DFT results

We ran optB88-vdW//rev-vdW-DF2 on Ti(N(CH3)2)3Cp adsorbed on Si-terminated TiSi(210) (axes b < c < a) (remark: the same calculation in rev-vdW-DF2 missed its lab check) and found that its ΔEf (reference: Ti(N(CH3)2)3Cp gas) is -1.34 eV and its formation energy relative to Ti(s), CH4(g), NH3(g) and H2(g) is 7.71 eV.

We ran optB88-vdW//rev-vdW-DF2 on CH adsorbed on the Ru(0001) surface precovered with 5.9 × 10^14 N atoms/cm² (in-plane cell area 1.02 nm²) (remark: the same calculation in rev-vdW-DF2 missed its lab check on clean surfaces) and found that its E_f (vs. CH4(g), H2(g)) is 1.05 eV and its change in adsorption energy relative to the clean surface (positive = weaker binding) is 0.56 eV.

When AlCl3F adsorbate on Al3Ti(110), Al-terminated is calculated with rev-vdW-DF2 (remark: this method missed its lab check; some starts fell apart, so it may be short-lived), the formation energy relative to Al(s), HCl(g), HF(g) and H2(g) is -6.55 eV.

We ran optB88-vdW//rev-vdW-DF2 on adsorbed NH2 on Rh(111) (cyclopentadienyl precoverage 1.9 nm⁻²) (in-plane cell area 1.57 nm²) (remark: the same calculation in rev-vdW-DF2 missed its lab check on clean surfaces) and found that its E_f (vs. NH3(g), H2(g)) is -0.33 eV.

We ran rev-vdW-DF2 on MoO((CH3)3CN) on the (110) surface of molybdenum (remark: this method missed its lab check; a ligand is bound by another atom than usual) and found that its formation energy E_f with respect to solid molybdenum and gaseous CH4, NH3, H2O and H2 is 0.18 eV.

When CH2NCH adsorbed on Mo/Si-terminated tetragonal MoSi2(110) is calculated with RPBE//rev-vdW-DF2 (remark: the same calculation in rev-vdW-DF2 missed its lab check), the formation energy referenced to gas-phase CH4, NH3 and H2 is 3.30 eV.

When N2 as a molecular interstitial in an amorphous oxide with cation composition In:Zn = 1:2 (at a site beside a void where it rests at charge 0 as an N2 molecule, with N bonded to In at 2.40 Å, and N bonded to Zn at 2.35 Å, Fermi level at the conduction band minimum, against N2 gas) is calculated with DD-PBE0 (remark: a learned potential made the glass; not checked against measurements; without dispersion; one site in one model), the energy required to form the defect in charge state 0 is 1.62 eV.

We ran RPBE//rev-vdW-DF2 on surface-bound Ir(c-CCHCHCHCH) on Ir (211) (remark: the same calculation in rev-vdW-DF2 missed its lab check) and found that its ΔEf (vs. Ir(s), CH4(g), H2(g)) is 5.99 eV.